Simulation summary

At the LAK on r2SCAN geometries level, AlSb (F-43m) with Si on 6.25% of the Sb sites (1.1×10²¹ cm⁻³) (periodic array of neutral dopants, at the undoped r2SCAN+rVV10 lattice, no spin-orbit coupling) (remark: not checked against measurements) shows a dopant scattering potential for holes (rms matrix element times cell volume, between states 0.72 Å⁻¹ apart and 0.22 eV from the band edge) of 29 eV Å³. At the LAK on r2SCAN geometries level, AlSb (F-43m) at 6.25% Mg occupancy of the Al site (1.1×10²¹ Mg atoms per cm³) (periodic array of neutral dopants, at the undoped r2SCAN+rVV10 lattice, no spin-orbit coupling) (remark: not checked against measurements) shows a dopant scattering potential for holes (rms matrix element times cell volume, between states 0.72 Å⁻¹ apart and 0.22 eV from the band edge) of 85 eV Å³. According to LAK on r2SCAN geometries, ZnSe (F-43m) with N on 6.25% of the Se sites (1.4×10²¹ cm⁻³) (periodic array of neutral dopants, at the undoped r2SCAN lattice, no spin-orbit coupling) (remark: not checked against measurements) has a dopant scattering potential for holes (rms matrix element times cell volume, between states 0.78 Å⁻¹ apart and 0.21 eV from the band edge) of 2 eV Å³. At the TASK on r2SCAN geometries level, heavily doped GaSb (F-43m) with 3.12% substitution of Sb by C ([C] = 5.5×10²⁰ cm⁻³) (periodic array of neutral dopants, at the undoped r2SCAN+rVV10 lattice, no spin-orbit coupling) (remark: not checked against measurements) shows a dopant scattering potential for holes (rms matrix element times cell volume, between states 0.52 Å⁻¹ apart and 0.30 eV from the band edge) of 97 eV Å³. At the HSE06 on r2SCAN geometries level, InAlP2 (P-4m2) with Zn on 12.5% of the In sites (1.4×10²¹ cm⁻³) (ordered alloy, periodic array of neutral dopants, at the undoped r2SCAN lattice, no spin-orbit coupling) (remark: not checked against measurements) shows a dopant scattering potential for holes (rms matrix element times cell volume, between states 0.78 Å⁻¹ apart and 0.21 eV from the band edge) of 42 eV Å³. At the r2SCAN meta-GGA level, heavily doped InAs (F-43m) with 3.12% substitution of As by Sn ([Sn] = 5.6×10²⁰ cm⁻³) (periodic array of neutral dopants, at the undoped r2SCAN+rVV10 lattice, no spin-orbit coupling) (remark: not checked against measurements) shows a dopant scattering potential for holes (rms matrix element times cell volume, between states 0.52 Å⁻¹ apart and 0.24 eV from the band edge) of 160 eV Å³. According to TASK on r2SCAN geometries, ZnTe (F-43m) with P on 6.25% of the Te sites (1.1×10²¹ cm⁻³) (periodic array of neutral dopants, at the undoped r2SCAN+rVV10 lattice, no spin-orbit coupling) (remark: not checked against measurements) has a dopant scattering potential for holes (rms matrix element times cell volume, between states 0.73 Å⁻¹ apart and 0.23 eV from the band edge) of 36 eV Å³. At the HSE06 on r2SCAN geometries level, BAs (F-43m) at 6.25% Be occupancy of the B site (2.3×10²¹ Be atoms per cm³) (periodic array of neutral dopants, at the undoped r2SCAN lattice, no spin-orbit coupling) (remark: not checked against measurements) shows a dopant scattering potential for holes (rms matrix element times cell volume, between states 0.93 Å⁻¹ apart and 0.52 eV from the band edge) of 83 eV Å³. According to LAK on r2SCAN geometries, crystalline germanium (Fd-3m) with 6.8×10²⁰ cm⁻³ of vanadium impurities occupying 1.56% of the lattice sites (periodic array of neutral dopants, at the undoped r2SCAN lattice, no spin-orbit coupling, conduction band edge taken at L) (remark: not checked against measurements) has a dopant scattering potential for holes (rms matrix element times cell volume, between states 0.55 Å⁻¹ apart and 0.38 eV from the band edge) of 62 eV Å³. According to LAK on r2SCAN geometries, 3C-SiC (F-43m) at a substitutional B doping level of 7.6×10²⁰/cm³ (1.56% of Si sites) (periodic array of neutral dopants, at the undoped r2SCAN lattice, no spin-orbit coupling) (remark: not checked against measurements) has a dopant scattering potential for holes (rms matrix element times cell volume, between states 0.62 Å⁻¹ apart and 0.14 eV from the band edge) of 21 eV Å³. At the r2SCAN meta-GGA level, GaAs (F-43m) with Mn on 3.12% of the Ga sites (6.9×10²⁰ cm⁻³) (periodic array of neutral dopants, at the undoped r2SCAN lattice, site symmetry -43m, no spin-orbit coupling) (remark: not checked against measurements) shows a dopant scattering potential for holes (rms matrix element times cell volume, between states 0.55 Å⁻¹ apart and 0.27 eV from the band edge) of 110 eV Å³. According to LAK on r2SCAN geometries, heavily doped InAs (F-43m) with 1.56% substitution of In by Hg ([Hg] = 2.8×10²⁰ cm⁻³) (periodic array of neutral dopants, at the undoped r2SCAN+rVV10 lattice, no spin-orbit coupling) (remark: not checked against measurements) has a dopant scattering potential for holes (rms matrix element times cell volume, between states 0.45 Å⁻¹ apart and 0.17 eV from the band edge) of 71 eV Å³. According to TASK on r2SCAN geometries, Cd-doped GaAlAs2 (P-4m2, 6.25% of Al sites substituted, 6.8×10²⁰ cm⁻³) (ordered alloy, periodic array of neutral dopants, at the undoped r2SCAN lattice, no spin-orbit coupling) (remark: not checked against measurements) has a dopant scattering potential for holes (rms matrix element times cell volume, between states 0.55 Å⁻¹ apart and 0.21 eV from the band edge) of 6 eV Å³. At the r2SCAN meta-GGA level, AlAs (F-43m) at 6.25% Mg occupancy of the Al site (1.4×10²¹ Mg atoms per cm³) (periodic array of neutral dopants, at the undoped r2SCAN lattice, no spin-orbit coupling) (remark: not checked against measurements) shows a dopant scattering potential for holes (rms matrix element times cell volume, between states 0.78 Å⁻¹ apart and 0.18 eV from the band edge) of 68 eV Å³. At the TASK on r2SCAN+rVV10 geometries level, HfS2 (P-3m1) with N replacing 5.56% of the S atoms, i.e. 1.7×10²¹ N atoms per cm³ (bulk layered crystal, periodic array of neutral dopants, at the undoped r2SCAN+rVV10 lattice, no spin-orbit coupling) (remark: not checked against measurements) shows a dopant scattering potential for holes (rms matrix element times cell volume, between states 0.76 Å⁻¹ apart and 0.24 eV from the band edge) of 24 eV Å³. According to LAK on r2SCAN geometries, AlP (F-43m) at 6.25% Be occupancy of the Al site (1.5×10²¹ Be atoms per cm³) (periodic array of neutral dopants, at the undoped r2SCAN lattice, no spin-orbit coupling) (remark: not checked against measurements) has a dopant scattering potential for holes (rms matrix element times cell volume, between states 0.81 Å⁻¹ apart and 0.16 eV from the band edge) of 40 eV Å³.